Ga2AlP3 in Pmm2, No. 25 | r²SCAN+rVV10 (remark: doubtful: it includes the strain energy of another functional's geometry) | formation energy -0.6 eV/atom
Li2TlAlSe4 in I-4, -1% biaxial strain in the (001) plane | PBEsol+D3(BJ) | energy relative to the unstrained cell 0.486 meV/atom | mean in-plane stress, positive in tension -0.327 GPa
Mg3Pt2In in P4/mmm, No. 123 | HSE | lowest optical phonon at the zone centre (negative if imaginary) 56.03 cm⁻¹
In5AlP5As in P3m1 | r²SCAN | calculated band gap 0.9 eV
IrAg2In3 in P2/m, No. 10 | LAK (remark: doubtful: it includes the strain energy of another functional's geometry) | formation energy 0.1 eV/atom
Hf2V in P4/nmm | MS0 | density of states within about 0.4 eV of the Fermi level 1.248 states/eV per atom
GdVO4 in P4/nbm | r²SCANh | largest spin moment on one atom 6.961 μB
LiNbIrIn in F-43m, No. 216 | GGA-PBEsol | formation energy -0.4 eV/atom
LaYMgAl in Imm2, No. 44 | r²SCAN | lattice constant a 5.349 Å | lattice constant b 5.350 Å | lattice constant c 7.574 Å | density 4.277 g/cm³ | mean distance to the nearest neighbour 3.277 Å | mean distance from Mg to its 8 nearest neighbours 3.277 Å
KICl2 in P63/mmc | PET-OMAD-S (machine-learned potential) (remark: without LO-TO splitting) | highest zone-center phonon frequency 288 cm-1
3C-GeC | r²SCAN | density 5.899 g/cm³ | mean distance to the nearest neighbour 1.978 Å | lattice constant a 4.568 Å | shortest distance from Ge to another atom 1.978 Å
Mg3Sn2ZnO6 in Pm | HSE | calculated smallest direct gap 2.881 eV